{"compound": "Ag1 Al1 Cd2 Te4", "space_group": "I4̄2m, tetragonal", "method": "r²SCAN", "remark": "without LO-TO splitting", "highest phonon wavenumber at q = 0 (without LO–TO splitting) [1/cm]": 300}
{"compound": "YOI", "space_group": "R-3m", "system": "-1.2% biaxial strain in the (0001) plane", "method": "HSE06+D3(BJ)", "computed band gap [eV]": 3.09}
{"compound": "Ca1 Cu1", "space_group": "Pm3̄m, cubic", "method": "r²SCAN", "electronic DOS in a window of about ±0.2 eV centered on the Fermi energy [states/eV per atom]": 0.720, "Fermi-surface average of vF [10⁵ m/s]": 6.386, "Voigt–Reuss–Hill shear modulus [GPa]": 20.26, "E_Hill [GPa]": 52.29, "stiffness matrix element C11 [GPa]": 66.34, "stiffness matrix element C12 [GPa]": 29.26}
{"compound": "Fe1 Nb1 O6 Sr2", "space_group": "C2/m, monoclinic", "system": "+1.2% uniaxial strain along [010]", "method": "r2SCAN+rVV10", "remark": "not the ground state", "net magnetization [μB per atom]": 0.50}
{"compound": "Au3 In4 Sn1", "space_group": "P4mm, tetragonal", "method": "r²SCAN", "mean atomic volume [Å3/atom]": 22.6}
{"compound": "N2 O1 Zr2", "space_group": "C2/m, monoclinic", "system": "+3% biaxial strain in the (100) plane, other dimensions held", "method": "r²SCAN", "remark": "doubtful", "E_strain [meV per atom]": 33.40}
{"compound": "Co3 Ni1 S4 Se4", "space_group": "C2/m, monoclinic", "method": "rVV10", "electronic DOS in a window of about ±0.4 eV centered on the Fermi energy [states/eV per atom]": 0.686}
{"compound": "Ni3 S1 Se1 Tl2", "space_group": "R3m, rhombohedral", "method": "PBEsol+DMFT", "highest long-lived on-site d-electron moment in the paramagnetic (PM) phase [μ_B]": 0.111, "instantaneous d-shell moment (maximum over sites) [μ_B]": 0.989, "effective mass enhancement": 1.383}
{"compound": "Rb3TaTe4", "space_group": "I-43m", "system": "+3.6% biaxial strain in the (001) plane, other dimensions held", "method": "HSE06", "computed band gap [eV]": 2.11}
{"compound": "Al1 Fe5 Mn2", "space_group": "I4/mmm, tetragonal", "method": "HSE06", "remark": "doubtful: the cell isn't fully relaxed", "net magnetization [μB per atom]": 2.70}
{"compound": "Sr3Mg4Y", "space_group": "P4/mmm", "method": "r²SCAN", "mean atomic volume [Å3/atom]": 34.3}
{"compound": "As2 Ga3 N1", "space_group": "I4̄m2, tetragonal", "system": "-0.8% biaxial strain in the (001) plane", "method": "PBEsol", "mean atomic volume [Å3/atom]": 18.2}